DFT results

ferroelectric KH2PO4, neutral K monovacancy (VK), K-rich
functional: r2SCAN
defect formation enthalpy ΔHf: 6.09 eV

FeCa4N4 (Ibca), (011) surface plane, N termination above half a layer of N, Ca, Fe, Ca, Ca, 2 N, 2 Ca and N, from the bulk band edges
functional: HSE06
ionisation energy: 3.54 eV

Zn4Se3S (R3m), Se on S's site, in the growth that favours it most
functional: r2SCAN with HSE06 band edges
remark: Its formation energy is below zero at every Fermi level, so either the crystal takes up this defect in bulk, or a competing phase that would limit it isn't listed
energy of defect formation with the Fermi level at the gap centre: -0.13 eV

Th(HPO3)2 (P-3m1)
functional: r2SCAN+rVV10
formation enthalpy: -2.43 eV/atom